formula & space group & system & theory & remark & result \\
\hline
Ru diffusing along a symmetric Σ5 (310)[001] tilt boundary in BCC molybdenum & - & - & r²SCAN & this method missed its lab check & migration barrier of the Ru interstitial or interstitialcy (along [001]) 0.85 eV; migration barrier of the Ru interstitial or interstitialcy (along [1-30]) 0.85 eV \\
NbC & Fm-3m & Mn on C's site, rich limits set by the pure elements or spontaneous vacancies, ignoring other compounds & optB86b-vdW on r2SCAN geometries & not checked against measurements & solution energy (Nb-rich, Mn from bulk Mn) 4.11 eV; solution energy (C-rich, Mn from bulk Mn) 4.24 eV \\
clean monoclinic ZrO2(-111) slab & - & C atom (bonded to O, and to Zr of the surface) of intact adsorbed CO, coverage 0.75 × 10¹⁴ cm⁻² & r2SCAN ΔSCF on r2SCAN+rVV10 geometries & its lab check passed, but had no case like this; less sure, as electrons probably drifted into a level that the hole pulls down & core-level C 1s binding energy (from the vacuum level of the adsorbate-free surface, calibrated to one measured line) 293.74 eV \\
2H-WSe2 (P63/mmc) with 12.5% of the W atoms replaced by Re (2.0×10²¹ cm⁻³) & - & bulk layered material, dopants in the neutral charge state, periodically repeated, pristine-host r2SCAN+rVV10 cell, C2v (mm2) point symmetry at the dopant site, without SOC & TASK on r2SCAN+rVV10 geometries & not checked against measurements; another form is close in energy, and other methods may prefer it; its carriers are neither clearly free nor bound & calculated mean energy of the impurity band in the gap (above the valence band edge) 1.11 eV; calculated bottom of the impurity band in the gap (above the valence band edge) 0.68 eV; calculated top of the impurity band in the gap (above the valence band edge) 1.54 eV; filling of the impurity band in the gap 50 %; share on Re of the impurity band in the gap 36 %; share on Re's neighbors of the impurity band in the gap 17 % \\
cubic boron arsenide & - & migration of the Ar interstitial, path: the lowest for long-range travel, charge 0 & HSE06 & not checked against measurements & lowest principal value of the saddle's elastic dipole less the ground state's orientation average (positive if it expands the crystal) -4.4 eV; middle principal value of the saddle's elastic dipole less the ground state's orientation average (positive if it expands the crystal) -3.0 eV; highest principal value of the saddle's elastic dipole less the ground state's orientation average (positive if it expands the crystal) 19.6 eV \\
amorphous SiO2 presenting 1.4 free OH per nm² & - & ligand transfer O* + PF5 → O-PF4* + F*, which hands F to a top Si atom (originally bonded to 4 O), cell area 1.45 nm² & r2SCAN+rVV10 & one patch of a glass that a learned potential made; the site is in a strained three-membered ring; the surface is metastable, as it has a lower form & Bader charge of the reacting Si atom at the transition state 3.33 e; Bader charge of the reacting O atom at the transition state -1.62 e; Bader charge of the reacting P atom at the transition state 3.99 e; Bader charge of the reacting F atom at the transition state -0.84 e \\
Fd-3m Si with [S_Si] = 1.5×10²¹ cm⁻³ (3.12% of lattice sites) & - & neutral dopants in a periodic supercell, undoped r2SCAN lattice parameters, without SOC & HSE06 on r2SCAN geometries & not checked against measurements; its carriers are neither clearly free nor bound & calculated mean energy of the impurity band in the gap (above the valence band edge) 1.03 eV; calculated bottom of the impurity band in the gap (above the valence band edge) 0.59 eV; calculated top of the impurity band in the gap (above the valence band edge) 1.41 eV; filling of the impurity band in the gap 100 %; share on S of the impurity band in the gap 13 %; share on S's neighbors of the impurity band in the gap 32 % \\
gaseous Cu(acac)(NMe3) & - & name: (acetylacetonato)(trimethylamine)copper & binary-encounter-Bethe (BEB) theory on G0W0 levels//ωB97X-D3(BJ) & not checked against measurements & total electron-impact ionization cross section at 50 eV 29.8 Å²; total electron-impact ionization cross section at 70 eV 32.3 Å²; total electron-impact ionization cross section at 100 eV 32.2 Å²; total electron-impact ionization cross section at 200 eV 26.9 Å²; total electron-impact ionization cross section at 500 eV 16.8 Å²; total electron-impact ionization cross section at 1000 eV 10.5 Å² \\